Formula; Symmetry; System; Functional; Remark; Result
FeAlIrO6; P-31c; 193Ir Mössbauer spectrum; DFT (r2SCAN); -; isomer shift against Ir metal (Ir) 0.78 mm/s
HKMn2O9P2; P21/m, #11; -; hybrid DFT (HSE06); -; sizes of the largest moments within atomic spheres (Mn) 3.38 μB
LaSnZr; I4/mmm, #139; -; DFT (r2SCAN); -; "magnetisation 0.24 T; spin polarisation at Fermi level 23 %"
La2RhZn6; P-3m1, #164; -; DFT (r2SCAN); -; mean interband ε2 from 800 to 2500 nm 44
PdPt2Te4; C2/m, #12; -; DFT (r2SCAN); -; "colour CIELAB (L*) 83; colour CIELAB (a*) 0.00; colour CIELAB (b*) 11; colour CIELAB (C*) 11"
Bi2Cs2In; C2/m, #12; -; r2SCAN+rVV10; -; states at the Fermi level 0.30 per eV per atom
TiMoP2; Imm2; -; DFT (r2SCAN); -; "unscreened plasma energy of free electrons 1.69 eV; least unscreened plasma energy over polarisations 1.09 eV; lowest plasmon 21.16 eV; sunlight absorbed by an opaque piece 48 %; daylight through a 10 nm film 18 %; width of hyperbolic range 0.00 eV"
C9H9Br2CuN2; C2/m, #12; -; r2SCAN+rVV10; -; electron effective mass 4.80 m_e
La3N4Sm; P2/c, #13; -; r2SCAN shifted to the HSE06 gap; 4f levels left out; "calculated onset above band gap 0.06 eV; onset of direct absorption at 10 per μm 1.04 eV; direct absorption at 589 nm 19 per μm; efficiency of an ideal solar cell 0.5 μm thick by direct absorption 25.6 %"
CaLa2Mg; Immm, #71; -; DFT (r2SCAN); -; "states at the Fermi level per eV per atom of its element (Ca 3d) 0.45; states at the Fermi level per eV per atom of its element (La 5d) 1.04; states at the Fermi level per eV per atom of its element (La 4f) 0.086"
GeIn3O6; Cmc21, #36; -; DFT (r2SCAN); -; "shear modulus 45.6 GPa; Young's modulus 124 GPa; Poisson ratio 0.36; density 6.58 g/cm³; hydrostatic bulk modulus 143 GPa; universal anisotropy index 0.41"
Ba3Fe2GdO9; P3m1, #156; -; hybrid DFT (HSE06); -; calculated band gap 0.90 eV
C8H20Br2CoO6; P-1; -; r2SCAN+rVV10 shifted to the HSE06 gap; -; "refractive index at long wavelengths 1.57; electronic permittivity 2.46; refractive index at 589 nm 1.58; birefringence at long wavelengths 0.041; birefringence at 589 nm 0.044; Abbe number 70"
Al2C3Th2; Pnnm, #58; -; DFT (r2SCAN); -; "nearest neighbours (Al–C) 1.97 Å; nearest neighbours (Th–C) 2.58 Å"
SrPt2Al3; C2/m; -; DFT (r2SCAN); -; "permittivity at 633 nm (ε1) -12; permittivity at 633 nm (ε2) 13"
GeLa2P3Pd4; P4mm, #99; -; DFT (r2SCAN); -; "absorption of a small sphere in water (400 to 700 nm) 17 μm²/μm³; absorption of a small sphere in water (700 to 1350 nm) 8.2 μm²/μm³"
Na6Be2O5; P42/mnm; -; DFT (r2SCAN); -; "mean Bader basin volume (Na) 8.9 Å³; mean Bader basin volume (Be) 1.7 Å³; mean Bader basin volume (O) 20.9 Å³"
Mg3Ag2In; P4/mmm; -; DFT (r2SCAN); metallic, and in good metals electrons carry most of the heat; "bulk over shear modulus 2.97; longitudinal sound speed 3.88 km/s; transverse sound speed 1.87 km/s; mean sound speed 2.10 km/s; Debye temperature 232 K; minimum lattice thermal conductivity 0.58 W/(m K)"
Al3Ge4Pr2; Cmce, #64; -; DFT (r2SCAN); -; "electrons per atom (filled shells, Ge 4p) 2.9; band centre from the Fermi level (filled shells, Ge 4p) -3.29 eV"
CaPd6Sn; P-6m2; -; DFT (r2SCAN); -; "nearest neighbours (Pd–Pd) 2.79 Å; nearest neighbours (Pd–Sn) 2.84 Å; nearest neighbours (Ca–Pd) 2.87 Å"
AuCr4GaS8; F-43m, #216; -; DFT (r2SCAN); -; magnetic moment 0.00 μB/atom
CaCoLa; Cmcm, #63; -; DFT (r2SCAN); -; states at the Fermi level 0.73 per eV per atom
Cm2Tc2O7; Fd-3m; -; DFT (r2SCAN); -; net moment 0.00 μB per formula unit
Br4KOTa; C2, #5; -; hybrid DFT (HSE06); -; calculated band gap 3.24 eV